Computed values

* Ni2CuSn [Fm-3m, No. 225]: GGA-PBEsol electronic density of states near the Fermi level (within about 0.2 eV) 0.531 states/eV per atom, ⟨vF⟩ 6.324 10⁵ m/s
* Sc2Mg [P6_3/mmc, No. 194], in the Sc2Al lattice: SCAN electronic density of states near the Fermi level (within about 0.2 eV) 1.183 states/eV per atom
* V2Te3 [R-3, No. 148], -1% biaxial strain parallel to (0001): GGA-PBEsol electronic density of states near the Fermi level (within about 0.2 eV) 1.085 states/eV per atom, spin polarisation near the Fermi level 77.92 %, largest on-site spin moment 1.978 μB
* PtNiTe2 [R3m, No. 160], +2.25% biaxial strain parallel to (0001): optB88-vdW electronic density of states near the Fermi level (within about 0.2 eV) 0.568 states/eV per atom, ⟨vF⟩ 6.216 10⁵ m/s, strain energy Es 9.943 meV atom⁻¹, average in-plane stress (tensile positive) 3.244 GPa
* CoPtF4 [Cmmm, No. 65], in the CoNiF4 lattice: GGA-PBE (remark: doubtful: the run may have ended in a false, metastable or unconverged electronic or spin state) electronic density of states near the Fermi level (within about 0.2 eV) 0.349 states/eV per atom, spin polarisation near the Fermi level -89.97 %, largest on-site spin moment 2.402 μB
* NbTe2, sheet: GGA-PBE electronic density of states near the Fermi level (within about 0.2 eV) 1.023 states/eV per atom
* TiSnSe4 [P2/m], -3% biaxial strain in the (100) plane: PBE+D3(BJ) electronic density of states near the Fermi level (within about 0.2 eV) 0.251 states/eV per atom, strain energy Es 13.53 meV atom⁻¹, average in-plane stress (tensile positive) -3.189 GPa
* PtNi3SiGe3 [Pm], +1.5% shear strain between [100] and [010]: GGA-PBE electronic density of states near the Fermi level (within about 0.2 eV) 0.353 states/eV per atom, strain energy Es 0.929 meV atom⁻¹, tangential stress 1.403 GPa
* trizinc diantimonide (Zn3Sb2) [Pn-3m, No. 224]: PBE+D4 (remark: doubtful) electronic density of states near the Fermi level (within about 0.2 eV) 0.259 states/eV per atom
* NbMoRuAu [F-43m, No. 216], at a pressure of 2 GPa: SCAN electronic density of states near the Fermi level (within about 0.2 eV) 1.474 states/eV per atom, ⟨vF⟩ 2.603 10⁵ m/s
* SnBiSbSe4 [R3m, No. 160], -1% uniaxial deformation along [0001]: GGA-PBEsol electronic density of states near the Fermi level (within about 0.2 eV) 0.298 states/eV per atom, strain energy Es 0.236 meV atom⁻¹, uniaxial stress σ (positive in tension) -0.298 GPa
* GeSn5 [P3m1, No. 156], -1.5% uniaxial deformation along [0001]: GGA-PBEsol electronic density of states near the Fermi level (within about 0.2 eV) 0.093 states/eV per atom, strain energy Es 1.818 meV atom⁻¹, uniaxial stress σ (positive in tension) -1.117 GPa
* NbSiC2 [P63mc]: PW91 electronic density of states near the Fermi level (within about 0.2 eV) 0.442 states/eV per atom
* BaSrPb2O6 [P4/mmm, No. 123]: DFT-LDA (remark: doubtful) electronic density of states near the Fermi level (within about 0.2 eV) 0.148 states/eV per atom
* TaCoNiSi2 [I-4m2, No. 119]: GGA-PBEsol electronic density of states near the Fermi level (within about 0.2 eV) 0.642 states/eV per atom
* FeCoGeSi [P2_1, No. 4], (001)-plane biaxial strain: +1.5%, cell clamped out of plane: GGA-PBE (remark: doubtful) electronic density of states near the Fermi level (within about 0.2 eV) 0.352 states/eV per atom, spin polarisation near the Fermi level -46.57 %
* La2NiHfO6 [P4/mmm, No. 123]: GGA-PBEsol electronic density of states near the Fermi level (within about 0.2 eV) 0.170 states/eV per atom, spin polarisation near the Fermi level 11.90 %
* fcc platinum, at a pressure of 4.5 GPa: revTPSS electronic density of states near the Fermi level (within about 0.2 eV) 1.712 states/eV per atom, ⟨vF⟩ 4.459 10⁵ m/s, direction-averaged Drude plasma frequency 9.013 eV, direction-averaged resistivity scaling figure of merit (ρ0λ) 3.478 10⁻¹⁶ Ω m²; vs observed: Pt (fcc, Fm-3m) at ambient pressure: plasma energy = 5.15 eV (optical)
* Ba2RuSnO6 [Fm-3m, No. 225], at a pressure of 6 GPa: r²SCAN electronic density of states near the Fermi level (within about 0.2 eV) 0.455 states/eV per atom, spin polarisation near the Fermi level -97.01 %, largest on-site spin moment 1.393 μB
* TaW2 [Fmmm, No. 69]: SCAN electronic density of states near the Fermi level (within about 0.2 eV) 0.426 states/eV per atom, ⟨vF⟩ 8.199 10⁵ m/s
* PbPd3S4 [Pmmm, No. 47]: GGA-PBEsol electronic density of states near the Fermi level (within about 0.2 eV) 0.361 states/eV per atom
* Ag2MnSn [Fm-3m, No. 225], in the Ni2MnSn lattice: DFT-LDA electronic density of states near the Fermi level (within about 0.2 eV) 0.600 states/eV per atom, ⟨vF⟩ 4.499 10⁵ m/s, spin polarisation near the Fermi level -49.48 %, largest on-site spin moment 3.035 μB
* ScNbVMo [Pm, No. 6], +1.5% uniaxial deformation along [100]: vdW-DF-cx electronic density of states near the Fermi level (within about 0.2 eV) 1.291 states/eV per atom, ⟨vF⟩ 2.814 10⁵ m/s
* Au3Ni3Sn2 [P-6m2, No. 187]: GGA-PBE electronic density of states near the Fermi level (within about 0.2 eV) 0.691 states/eV per atom
* Fe2AsCl, 2D sheet: GGA-PBE electronic density of states near the Fermi level (within about 0.2 eV) 0.425 states/eV per atom, spin polarisation near the Fermi level 47.75 %, largest on-site spin moment 2.349 μB
* WAs [I4_1md, No. 109]: DFT-LDA electronic density of states near the Fermi level (within about 0.2 eV) 0.625 states/eV per atom, ⟨vF⟩ 4.133 10⁵ m/s
* silver indium oxide (AgInO2) [P3m1, No. 156]: DFT-LDA electronic density of states near the Fermi level (within about 0.2 eV) 0.398 states/eV per atom, ⟨vF⟩ 1.312 10⁵ m/s
* Hf2Nb2CrN5 [I4/mmm, No. 139], +1.2% biaxial strain parallel to (001): GGA-PBE electronic density of states near the Fermi level (within about 0.2 eV) 0.434 states/eV per atom, spin polarisation near the Fermi level 7.30 %, largest on-site spin moment 2.201 μB
* Ag2ZnPbS4 [I-42m, No. 121], (100)-plane biaxial strain: +2.4%, cell clamped out of plane: GGA-PBE (remark: doubtful) electronic density of states near the Fermi level (within about 0.2 eV) 0.292 states/eV per atom
* Fe3Co2Mn [P-3m1, No. 164]: GGA-PBE electronic density of states near the Fermi level (within about 0.2 eV) 0.898 states/eV per atom, spin polarisation near the Fermi level 38.36 %, largest on-site spin moment 2.664 μB
* FeNiP2Br2 [Pm, No. 6], at a pressure of 6 GPa: r²SCAN electronic density of states near the Fermi level (within about 0.2 eV) 0.519 states/eV per atom
* rock-salt zinc sulfide [Fm-3m, No. 225]: DFT-LDA electronic density of states near the Fermi level (within about 0.2 eV) 0.280 states/eV per atom, ⟨vF⟩ 3.688 10⁵ m/s